Relaxed structures from a DFT study of B on C's site at the Si core of the 90° Shockley partial in SiC (F-43m)

They can include metastable forms and reference structures, such as a clean host or a free molecule. Learned potentials proposed many of the starting structures, and made any amorphous part.

The defect in the dipole's cell (BC287Si288, net moment 1 μB), relaxed in r2SCAN:
576
Lattice="15.0888 -15.1411 0.0158 16.9147 15.1411 -0.0209 0 0 12.3218" pbc="T T T"
Si 17.456 -12.28 0.011
C 12.055 -10.415 0.01
Si 13.836 -9.777 0.009
C 8.447 -7.892 0.021
C 13.825 -7.883 0.006
Si 15.608 -7.253 0.006
C 15.647 -5.362 0.005
C 20.928 -5.381 0.006
Si 22.7 -4.786 0.022
Si 6.605 -4.697 0.01
Si 12.092 -4.717 0.003
Si 17.433 -4.734 0.003
C 22.753 -2.9 0.023
C 27.844 -2.917 0.007
C 6.521 -2.807 0.038
C 12.206 -2.823 0.007
C 17.54 -2.844 0
Si 2.867 -2.2 0.01
Si 14.037 -2.2 0.005
C 2.614 -0.307 0.03
C 14.293 -0.314 0.005
Si 0.808 0.323 0.002
Si 6.04 0.371 0.021
C 16.277 2.212 -0.002
C 27.269 2.157 0.005
Si 18.08 2.844 -0.006
Si 29.044 2.83 -0.007
Si 12.823 2.9 -0.001
C 18.152 4.734 0
C 23.55 4.681 0.029
C 12.864 4.764 0.005
Si 25.354 5.328 0.006
Si 14.629 5.379 0.002
Si 19.951 5.356 0.004
C 9.34 7.242 -0.002
C 14.634 7.255 0.005
C 19.966 7.254 0.002
Si 11.104 7.853 0.019
Si 16.4 7.889 -0.001
Si 21.758 7.889 0.004
C 11.081 9.715 0.047
C 16.361 9.775 -0.004
C 21.731 9.79 -0.004
Si 12.827 10.356 0.005
Si 18.127 10.409 -0.008
C 18.021 12.299 -0.011
Si 14.47 12.907 -0.018
Si 10.922 0.5 0.124
Si 23.544 2.757 0.065
Si 24.523 -2.323 0.169
C 25.056 -0.5 0.605
Si 8.798 0.505 1.174
C 26.59 -0.494 1.315
C 13.053 -12.935 1.546
Si 14.814 -12.294 1.549
C 14.739 -10.405 1.548
C 20.031 -10.365 1.532
Si 16.505 -9.769 1.547
C 11.133 -7.888 1.548
C 16.492 -7.883 1.545
C 21.776 -7.882 1.539
Si 12.931 -7.255 1.548
Si 18.262 -7.25 1.544
C 12.971 -5.353 1.549
C 18.294 -5.368 1.543
C 7.553 -5.302 1.55
Si 20.068 -4.753 1.545
Si 9.369 -4.666 1.51
Si 14.774 -4.73 1.547
C 20.151 -2.869 1.539
C 14.884 -2.837 1.549
C 9.411 -2.734 1.454
Si 11.333 -2.16 1.527
Si 16.699 -2.205 1.54
C 22.171 -0.382 1.488
C 16.936 -0.318 1.526
Si 18.762 0.312 1.498
Si 30.173 0.312 1.51
C 3.261 2.231 1.533
C 13.644 2.221 1.54
C 18.96 2.2 1.528
C 8.448 2.317 1.468
Si 20.795 2.806 1.533
Si 4.981 2.908 1.515
Si 10.2 2.948 1.526
Si 15.425 2.852 1.539
C 15.494 4.738 1.542
C 20.846 4.71 1.542
C 26.246 4.662 1.54
C 10.218 4.795 1.539
Si 6.696 5.403 1.509
Si 11.988 5.382 1.544
Si 17.275 5.37 1.54
C 17.29 7.26 1.54
C 22.668 7.252 1.549
Si 13.747 7.874 1.547
Si 19.072 7.892 1.539
C 13.712 9.75 1.548
C 19.04 9.788 1.535
Si 15.462 10.396 1.536
Si 20.823 10.431 1.533
C 15.367 12.281 1.524
Si 17.106 12.929 1.524
C 16.887 14.822 1.518
Si 11.132 -9.805 1.552
Si 23.546 -7.292 1.55
Si 7.548 -7.234 1.559
C 23.542 -5.445 1.559
Si 25.291 -4.837 1.625
C 3.822 -2.812 1.557
Si 21.925 -2.272 1.553
Si 26.964 -2.329 1.554
Si 5.614 -2.155 1.572
C 5.334 -0.26 1.613
C 11.74 -0.298 1.588
Si 3.474 0.344 1.561
Si 13.496 0.332 1.556
Si 26.27 2.726 1.552
Si 22.655 5.33 1.567
C 11.987 7.244 1.556
C 25.262 -2.995 1.714
C 24.384 2.106 1.656
Si 23.92 0.233 1.868
C 9.087 -0.277 2.912
Si 8.595 -2.116 3.027
C 29.277 -0.336 3.009
Si 21.341 0.27 3.018
Si 27.402 0.264 2.963
Si 7.579 2.95 3.017
C 7.58 4.801 3.044
C 15.716 -12.925 3.088
Si 17.464 -12.284 3.091
C 12.052 -10.423 3.088
C 17.395 -10.4 3.087
Si 13.835 -9.782 3.087
Si 19.148 -9.757 3.081
C 8.445 -7.888 3.096
C 13.826 -7.887 3.086
C 19.132 -7.886 3.083
Si 15.609 -7.256 3.085
Si 20.895 -7.273 3.081
Si 10.238 -7.233 3.085
C 15.649 -5.366 3.084
C 20.904 -5.416 3.085
C 10.261 -5.305 3.073
Si 22.67 -4.845 3.092
Si 12.083 -4.707 3.087
Si 17.433 -4.735 3.083
Si 6.656 -4.642 3.093
C 22.676 -3.019 3.089
C 27.846 -2.903 3.101
C 12.167 -2.805 3.095
C 17.538 -2.847 3.08
C 6.647 -2.67 3.091
Si 2.867 -2.201 3.088
Si 14.025 -2.194 3.089
Si 19.327 -2.223 3.077
C 2.626 -0.307 3.087
C 14.291 -0.308 3.107
C 19.546 -0.335 3.056
Si 0.821 0.324 3.07
Si 16.104 0.325 3.083
Si 10.863 0.352 3.094
C 11.014 2.239 3.062
C 16.283 2.212 3.077
C 21.658 2.157 3.096
C 27.245 2.161 3.064
C 5.825 2.349 3.067
Si 18.087 2.843 3.072
Si 29.033 2.819 3.06
Si 12.79 2.858 3.076
C 12.845 4.736 3.083
C 18.158 4.736 3.078
C 23.546 4.681 3.128
Si 25.354 5.326 3.086
Si 9.342 5.401 3.074
Si 14.618 5.365 3.081
Si 19.957 5.36 3.082
C 14.628 7.245 3.085
C 9.338 7.253 3.083
C 19.977 7.265 3.079
Si 11.107 7.848 3.102
Si 16.396 7.884 3.08
Si 21.773 7.906 3.085
C 11.09 9.7 3.129
C 16.359 9.771 3.076
C 21.763 9.83 3.075
Si 12.826 10.359 3.094
Si 18.125 10.407 3.073
C 18.023 12.297 3.064
Si 14.462 12.916 3.055
Si 6 0.502 3.201
Si 23.533 2.758 3.185
Si 24.357 -2.347 3.267
C 23.844 -0.514 3.731
Si 8.114 0.513 4.271
C 22.304 -0.502 4.404
C 26.733 -0.381 4.547
C 13.039 -12.938 4.621
Si 14.808 -12.299 4.626
C 14.735 -10.409 4.628
C 20.03 -10.362 4.629
Si 11.15 -9.782 4.629
Si 16.503 -9.772 4.627
C 11.143 -7.875 4.623
C 16.49 -7.886 4.626
C 21.778 -7.879 4.622
Si 18.259 -7.254 4.623
Si 23.547 -7.282 4.638
Si 7.547 -7.235 4.637
Si 12.936 -7.249 4.625
C 12.976 -5.353 4.621
C 18.289 -5.375 4.624
C 23.544 -5.428 4.645
C 7.553 -5.306 4.631
Si 20.061 -4.766 4.623
Si 9.366 -4.668 4.625
Si 14.777 -4.73 4.623
C 20.137 -2.893 4.621
C 3.807 -2.828 4.621
C 14.889 -2.84 4.622
C 9.404 -2.735 4.622
Si 21.907 -2.328 4.611
Si 26.959 -2.272 4.631
Si 5.585 -2.158 4.622
Si 16.7 -2.205 4.62
C 16.936 -0.318 4.619
Si 3.42 0.34 4.642
Si 13.441 0.341 4.645
Si 18.742 0.316 4.602
Si 30.151 0.309 4.569
C 3.256 2.232 4.62
C 13.634 2.223 4.62
C 18.947 2.205 4.616
C 8.437 2.32 4.554
Si 15.423 2.849 4.617
Si 20.775 2.821 4.62
Si 26.34 2.806 4.636
Si 4.979 2.913 4.621
Si 10.194 2.906 4.598
C 15.492 4.736 4.621
C 20.839 4.72 4.626
C 26.281 4.707 4.62
C 10.214 4.769 4.609
Si 22.648 5.342 4.649
Si 6.698 5.403 4.596
Si 11.983 5.373 4.626
Si 17.275 5.367 4.619
C 11.986 7.236 4.638
C 17.289 7.256 4.619
C 22.665 7.258 4.63
Si 13.747 7.868 4.626
Si 19.071 7.888 4.62
C 13.715 9.742 4.627
C 19.037 9.781 4.613
Si 15.461 10.396 4.615
Si 20.818 10.422 4.616
C 15.365 12.286 4.6
Si 17.106 12.93 4.6
C 16.886 14.824 4.581
Si 25.301 -4.825 4.683
C 25.277 -2.974 4.739
Si 11.296 -2.161 4.651
C 5.181 -0.284 4.676
C 11.576 -0.271 4.69
C 24.558 2.141 4.741
Si 24.988 0.259 4.953
C 7.824 -0.285 5.992
Si 21.513 0.26 6.048
C 6.522 -2.806 6.136
Si 8.321 -2.152 6.109
C 19.633 -0.338 6.101
C 29.361 -0.339 6.125
Si 27.567 0.263 6.081
C 21.689 2.157 6.137
C 5.875 2.263 6.143
Si 7.586 2.939 6.106
C 7.579 4.792 6.13
Si 9.344 5.39 6.149
C 18.021 12.299 6.14
Si 14.47 12.907 6.142
C 15.709 -12.925 6.168
Si 17.456 -12.28 6.171
C 12.055 -10.415 6.171
C 17.395 -10.395 6.167
Si 13.836 -9.778 6.17
Si 19.147 -9.742 6.164
C 8.447 -7.891 6.174
C 13.825 -7.883 6.167
C 19.138 -7.869 6.164
Si 15.608 -7.253 6.167
Si 20.907 -7.254 6.163
Si 10.242 -7.242 6.164
C 15.647 -5.363 6.166
C 20.928 -5.381 6.167
C 10.277 -5.33 6.151
Si 22.7 -4.786 6.183
Si 6.605 -4.697 6.175
Si 12.092 -4.717 6.161
Si 17.433 -4.734 6.164
C 22.753 -2.9 6.184
C 27.844 -2.917 6.167
C 12.205 -2.823 6.158
C 17.54 -2.844 6.161
Si 2.867 -2.2 6.17
Si 14.037 -2.2 6.161
Si 19.338 -2.22 6.152
C 2.614 -0.307 6.184
C 14.292 -0.313 6.163
Si 0.808 0.323 6.159
Si 16.093 0.324 6.151
Si 6.038 0.371 6.185
C 16.277 2.212 6.158
C 27.269 2.157 6.165
C 11.065 2.344 6.153
Si 18.08 2.844 6.154
Si 23.544 2.757 6.225
Si 29.044 2.83 6.154
Si 12.824 2.9 6.16
C 18.152 4.734 6.161
C 23.549 4.681 6.189
C 12.864 4.764 6.166
Si 25.354 5.328 6.163
Si 14.629 5.379 6.163
Si 19.951 5.356 6.165
C 9.34 7.243 6.158
C 14.634 7.255 6.166
C 19.966 7.254 6.163
Si 11.104 7.853 6.18
Si 16.4 7.889 6.16
Si 21.758 7.889 6.17
C 11.081 9.715 6.208
C 16.361 9.775 6.156
C 21.731 9.79 6.158
Si 12.827 10.356 6.166
Si 18.127 10.409 6.154
Si 24.523 -2.323 6.331
Si 10.926 0.501 6.283
C 25.056 -0.5 6.767
Si 8.8 0.509 7.356
C 26.59 -0.494 7.476
C 9.446 -2.728 7.605
C 22.171 -0.381 7.649
C 8.449 2.32 7.63
C 13.053 -12.935 7.706
Si 14.814 -12.294 7.71
C 14.739 -10.405 7.709
C 20.031 -10.368 7.693
Si 11.131 -9.803 7.712
Si 16.505 -9.769 7.708
C 11.132 -7.887 7.708
C 16.492 -7.883 7.706
C 21.776 -7.882 7.7
Si 12.93 -7.253 7.709
Si 23.546 -7.293 7.711
Si 7.549 -7.234 7.715
Si 18.262 -7.25 7.705
C 12.969 -5.352 7.708
C 18.293 -5.368 7.704
C 23.542 -5.445 7.72
C 7.559 -5.321 7.697
Si 20.068 -4.753 7.706
Si 9.367 -4.661 7.671
Si 14.773 -4.73 7.707
C 20.15 -2.869 7.7
C 3.799 -2.813 7.701
C 14.882 -2.836 7.708
Si 21.925 -2.272 7.714
Si 26.965 -2.329 7.715
Si 11.337 -2.162 7.681
Si 16.698 -2.204 7.7
Si 5.594 -2.145 7.711
C 11.744 -0.295 7.745
C 16.935 -0.318 7.686
Si 13.499 0.335 7.715
Si 18.761 0.312 7.658
Si 30.174 0.312 7.67
Si 3.466 0.352 7.718
C 3.255 2.237 7.693
C 13.646 2.223 7.701
C 18.959 2.199 7.688
Si 26.27 2.727 7.712
Si 20.795 2.806 7.694
Si 4.981 2.903 7.678
Si 10.202 2.95 7.69
Si 15.426 2.853 7.7
C 15.494 4.738 7.702
C 20.846 4.708 7.703
C 26.245 4.664 7.699
C 10.219 4.796 7.7
Si 22.655 5.33 7.728
Si 6.696 5.402 7.671
Si 11.989 5.383 7.706
Si 17.275 5.37 7.701
C 11.988 7.244 7.717
C 22.668 7.249 7.71
C 17.288 7.259 7.701
Si 13.748 7.874 7.708
Si 19.071 7.891 7.702
C 13.712 9.75 7.709
C 19.037 9.786 7.696
Si 15.462 10.396 7.697
Si 20.822 10.432 7.701
C 15.368 12.281 7.684
Si 17.108 12.929 7.683
C 16.889 14.822 7.677
Si 25.292 -4.837 7.786
C 5.302 -0.239 7.753
C 24.384 2.107 7.817
C 25.263 -2.995 7.875
Si 23.92 0.233 8.029
C 9.131 -0.256 9.078
Si 27.402 0.265 9.123
C 15.713 -12.925 9.249
C 12.052 -10.422 9.249
C 17.394 -10.398 9.247
Si 13.834 -9.781 9.248
Si 19.149 -9.759 9.242
C 13.825 -7.886 9.247
C 19.133 -7.888 9.244
Si 15.608 -7.255 9.246
Si 20.895 -7.273 9.242
Si 10.236 -7.231 9.245
C 15.647 -5.365 9.245
C 20.904 -5.416 9.246
C 10.26 -5.303 9.233
Si 12.08 -4.704 9.248
Si 17.432 -4.735 9.244
C 22.676 -3.019 9.25
C 17.536 -2.847 9.241
Si 2.868 -2.2 9.249
Si 14.024 -2.194 9.25
Si 19.326 -2.223 9.238
Si 8.625 -2.099 9.188
C 2.623 -0.303 9.248
C 19.545 -0.335 9.217
C 29.279 -0.336 9.17
Si 0.822 0.324 9.231
Si 16.103 0.325 9.243
Si 21.34 0.27 9.179
C 11.024 2.248 9.224
C 16.283 2.212 9.238
C 27.244 2.163 9.225
C 5.825 2.337 9.228
Si 18.086 2.841 9.233
Si 29.033 2.82 9.221
Si 7.575 2.946 9.18
Si 12.794 2.863 9.238
C 12.848 4.74 9.244
C 18.156 4.733 9.238
C 7.579 4.799 9.206
Si 25.353 5.328 9.247
Si 9.341 5.4 9.236
Si 14.62 5.367 9.243
Si 19.955 5.357 9.243
C 14.628 7.246 9.246
C 9.338 7.252 9.244
C 19.973 7.258 9.24
Si 16.396 7.884 9.241
Si 21.768 7.904 9.246
C 16.358 9.771 9.237
C 21.753 9.81 9.237
Si 18.125 10.407 9.234
C 18.022 12.298 9.225
Si 14.465 12.916 9.216
Si 17.46 -12.28 9.252
C 8.444 -7.889 9.257
Si 22.67 -4.845 9.253
Si 6.661 -4.643 9.257
C 27.847 -2.903 9.262
C 12.17 -2.803 9.255
B 6.679 -2.636 9.258
C 14.292 -0.307 9.268
Si 10.882 0.364 9.259
C 21.657 2.156 9.256
Si 23.533 2.758 9.346
C 23.546 4.68 9.289
Si 11.107 7.848 9.263
C 11.09 9.7 9.29
Si 12.826 10.359 9.255
Si 24.357 -2.347 9.428
Si 5.99 0.474 9.357
C 23.844 -0.514 9.892
Si 8.115 0.5 10.417
C 22.304 -0.502 10.565
C 26.734 -0.381 10.708
Si 30.152 0.309 10.73
C 8.435 2.314 10.714
C 16.887 14.825 10.744
C 13.038 -12.938 10.783
Si 14.807 -12.299 10.788
C 14.735 -10.409 10.789
C 20.03 -10.365 10.79
Si 11.15 -9.781 10.79
Si 16.503 -9.772 10.788
C 11.142 -7.874 10.785
C 16.489 -7.886 10.787
C 21.778 -7.88 10.783
Si 18.259 -7.254 10.784
Si 23.547 -7.282 10.799
Si 7.549 -7.236 10.803
Si 12.935 -7.248 10.786
C 12.974 -5.351 10.783
C 18.288 -5.375 10.785
C 23.544 -5.429 10.806
C 7.56 -5.326 10.807
Si 20.061 -4.766 10.784
Si 25.301 -4.826 10.844
Si 9.365 -4.663 10.787
Si 14.776 -4.729 10.785
C 20.136 -2.893 10.781
C 3.786 -2.827 10.798
C 14.887 -2.839 10.785
C 9.441 -2.732 10.795
Si 21.907 -2.328 10.772
Si 26.959 -2.272 10.792
Si 11.303 -2.161 10.819
Si 16.698 -2.205 10.781
Si 5.566 -2.144 10.806
C 16.935 -0.318 10.781
Si 3.412 0.349 10.807
Si 13.443 0.341 10.808
Si 18.741 0.316 10.763
C 3.249 2.238 10.781
C 13.637 2.223 10.782
C 18.947 2.205 10.777
Si 15.424 2.849 10.778
Si 20.775 2.82 10.781
Si 26.34 2.807 10.798
Si 4.979 2.906 10.78
Si 10.192 2.904 10.758
C 15.492 4.736 10.782
C 20.839 4.719 10.788
C 26.281 4.709 10.783
C 10.214 4.768 10.771
Si 22.648 5.342 10.81
Si 6.698 5.401 10.756
Si 11.983 5.373 10.787
Si 17.275 5.366 10.779
C 11.986 7.237 10.799
C 17.288 7.256 10.78
C 22.665 7.255 10.791
Si 13.747 7.868 10.787
Si 19.07 7.887 10.779
C 13.715 9.742 10.788
C 19.034 9.78 10.774
Si 15.462 10.397 10.776
Si 20.818 10.425 10.77
C 15.367 12.286 10.763
Si 17.109 12.931 10.762
C 25.277 -2.974 10.9
C 5.158 -0.26 10.857
C 11.588 -0.269 10.855
C 24.558 2.141 10.902
Si 24.988 0.259 11.114
C 7.819 -0.288 12.137
Si 21.513 0.26 12.209
Si 27.567 0.263 12.242
C 15.709 -12.925 12.331
C 17.395 -10.395 12.33
Si 19.147 -9.742 12.323
C 19.138 -7.869 12.324
Si 20.907 -7.254 12.323
Si 10.242 -7.242 12.327
C 10.277 -5.331 12.316
Si 8.318 -2.152 12.25
Si 19.338 -2.22 12.313
C 19.633 -0.338 12.263
C 29.361 -0.339 12.286
Si 16.093 0.324 12.314
C 21.689 2.157 12.298
C 5.874 2.263 12.31
C 11.066 2.344 12.315
Si 7.586 2.937 12.265
C 7.579 4.791 12.291
Si 9.343 5.389 12.309
